Computed values

Crystal, Space group, System, Method, Total magnetic moment per atom [μ_B/atom]
HfCoNiSi2, C2, -, PBEsol, 0.03
CdMnO2, R-3m, -2.4% biaxial strain in the (0001) plane, PBE, 1.24
Ca3Ni2O5, Cm, -, r2SCAN, 0.28
cubic FeIn₂S₄, Fd3̄m, -, PBE, 0.57